When a (20-1)-oriented surface of monoclinic NaCu2(SeO4)2(OH)2 (C2/m) (terminated by O over O, Se and H) is calculated with DFT-r2SCAN, the surface energy is 0.38 J/m². We ran DFT-r2SCAN on a (001)-oriented surface of orthorhombic FeAl6 (Cmcm) (terminated by a half layer of Al over Al) and found that its surface energy is 1.43 J/m². When a (001)-oriented surface of orthorhombic ordered Hf1.5Ti0.5Sb (Immm) (terminated by Hf over Sb) is calculated with DFT-r2SCAN, the surface energy is 1.25 J/m². When a (100)-oriented surface of cubic ReAl12 (Im-3) (terminated by 4 Al over ReAl4) is calculated with DFT-r2SCAN, the surface energy is 1.30 J/m². When a (110)-oriented surface of cubic Pd2AuBi (Fm-3m) (terminated by Pd2AuBi over Pd2AuBi) is calculated with DFT-r2SCAN, the surface energy is 0.80 J/m². When a (001)-oriented surface of orthorhombic BiSbS3 (Pnma) (terminated by S over Sb) is calculated with r²SCAN+rVV10, the surface energy is 0.20 J/m². When a (100)-oriented surface of orthorhombic NbNiAs (Pnma) (terminated by Nb over Ni) is calculated with DFT-r2SCAN, the surface energy is 1.76 J/m². We ran DFT-r2SCAN on the (103) surface of beta-CdP2 (P43212) (ending in P over Cd) and found that its surface energy is 0.71 J/m². We ran DFT-r2SCAN on a (11-20)-oriented surface of hexagonal La3AgSiS7 (P63) (terminated by La over S, La and 2 S) and found that its surface energy is 0.82 J/m². When a (100)-oriented surface of L21 Ru2TiSn (terminated by a half layer of Ru over TiSn) is calculated with DFT-r2SCAN, the surface energy is 2.60 J/m². When the (0001) surface of ZrMn6GaSn5 (P-6m2) (ending in half a plane of Sn over Sn) is calculated with DFT-r2SCAN, the surface energy is 0.85 J/m². When a (10-1)-oriented surface of monoclinic Sc6SeS5 (C2/m) (terminated by Sc6SeS5 over Sc6SeS5) is calculated with DFT-r2SCAN, the surface energy is 0.61 J/m². When a (0001)-oriented surface of hexagonal EuZnSi (P63/mmc) (terminated by a half layer of Eu over ZnSi) is calculated with DFT-r2SCAN, the surface energy is 1.15 J/m². We ran DFT-r2SCAN on the (0001) surface of SrIr2O6 (P-31m) (ending in half a plane of Sr over 3 O) and found that its surface energy is 0.89 J/m². When a (10-10)-oriented surface of hexagonal Cs3Nb2Cl9 (P63/mmc) (terminated by a half layer of CsCl over 2 Cl, CsNb, Cl, 2 Cl, Cl, CsNb, 2 Cl and CsCl) is calculated with r²SCAN+rVV10, the surface energy is 0.18 J/m². When the (010) surface of Na6ZnSn2 (C2/m) (ending in Na6ZnSn2 over Na6ZnSn2) is calculated with DFT-r2SCAN, the surface energy is 0.42 J/m².